Task: estimate the r²SCAN+rVV10 result for Y₄GeTe₄ (space group P-3m1).
Answer: mass density 5.54 g/cm³, energy relative to competing phases 54 meV/atom and atomisation energy per atom 5.02 eV/atom

Q: What does PBE give for elpasolite Rb₂KBiF₆?
A: The mass density is 3.93 g/cm³, the energy relative to competing phases is 10 meV/atom and the atomisation energy per atom is 3.81 eV/atom.

Q: What does r²SCAN give for ReP₂O₇ (space group P2₁)?
A: The mass density is 4.49 g/cm³, the energy relative to competing phases is -62 meV/atom and the atomisation energy per atom is 5.50 eV/atom.

Q: What does PBEsol give for YHfSbO₆ (space group P-1)?
A: The mass density is 7.39 g/cm³.

Task: estimate the r²SCAN result for L1₀-ordered AgAu.
Answer: mass density 14.58 g/cm³, energy relative to competing phases -19 meV/atom, atomisation energy per atom 3.22 eV/atom and total DOS at the Fermi energy 0.26 per eV per atom

Q: What does PBE give for IrSiO₄ (space group P-42₁m)?
A: The mass density is 8.32 g/cm³, the energy relative to competing phases is 182 meV/atom, the atomisation energy per atom is 5.67 eV/atom and the total DOS at the Fermi energy is 0.37 per eV per atom.

Q: What does r²SCAN+rVV10 give for Tl₃OI (space group R-3m)?
A: The mass density is 8.67 g/cm³, the energy relative to competing phases is 45 meV/atom and the atomisation energy per atom is 2.93 eV/atom.

Q: What does r²SCAN give for Mn5FeIr4 (space group I41md)?
A: The mass density is 13.53 g/cm³, the energy relative to competing phases is 52 meV/atom, the atomisation energy per atom is 5.28 eV/atom and the total DOS at the Fermi energy is 0.67 per eV per atom.

Q: What does r²SCAN+U give for ZnNiCo₃O₈ (space group R3m)?
A: The mass density is 5.56 g/cm³ and the energy relative to competing phases is 96 meV/atom.

Q: What does r²SCAN give for ScTa₃N₄ (space group P6₃/mmc)?
A: The mass density is 12.46 g/cm³, the energy relative to competing phases is 20 meV/atom, the atomisation energy per atom is 7.47 eV/atom and the total DOS at the Fermi energy is 0.019 per eV per atom.

Task: estimate the r²SCAN result for vanadium(IV) oxide (space group C2/m).
Answer: mass density 3.84 g/cm³, energy relative to competing phases 93 meV/atom and atomisation energy per atom 6.00 eV/atom
Experimentally, VO2 (P21/c) has a density of 4.68 g/cm³ and a cohesive energy of 5.96 eV per atom (heats of formation).

Task: estimate the r²SCAN+U+rVV10 result for Cr₂O₃F (space group Cc).
Answer: mass density 4.79 g/cm³ and total DOS at the Fermi energy 0.229 per eV per atom